Computed values

crystal	method	remark	hole barrier [eV]
a-Al0.9La0.1O0.91N0.39 on GaN	r2SCAN with hybrid band edges	a learned potential made the glass	-0.0910